Calculated properties

According to HSEsol, La5NiTe2(010) surface (space group Pbam, no. 55) (18.8 Å thick film) has a mean density of states in a window of roughly ±0.2 eV centred on EF of 0.849 states/eV per atom.

At the DFT-r2SCAN level, Zn6S5Se(10-10) surface (space group P31m, no. 157) (5.7 Å thick film) shows a calculated energy band gap of 3.19 eV.

At the DFT-r2SCAN level, Y3IrAg2(10-10) surface (space group P-3m1, no. 164) (4.3 Å thick film) shows a mean nearest-neighbour distance of 2.951 angstrom, a slab thickness d between the centres of the outermost atoms of 2.861 angstrom and a smallest interatomic separation of 2.919 angstrom.

At the HISS level, a (10-10)-oriented film of Ti4Ir3 (thickness ≈ 13 Å, Nb substituted for the outermost Ti) shows a mean density of states in a window of roughly ±0.2 eV centred on EF of 0.442 states/eV per atom.

According to SCAN0, Li2TlAsS4 (space group I-42m, no. 121) has a calculated energy band gap of 3.37 eV.

At the DFT-r2SCAN level, a (11-20)-oriented film of MgSc2Au4In (thickness ≈ 12 Å, indexed as {110} in the underlying cubic cell, Sn substituted for the outermost In) shows a workfunction of 4.02 eV.

At the DFT-PBEsol level, the Te_P defect in Ba5SbP2 (space group Fmmm, no. 69) (1 out of 8) shows a mean density of states in a window of roughly ±0.4 eV centred on EF of 0.681 states/eV per atom.

At the DFT-r2SCAN level, V substituting for Cu in 3R beta-CuCNS (space group R3m) (6.25% V) (remark: doubtful) shows a maximum local spin moment of 2.336 Bohr magnetons.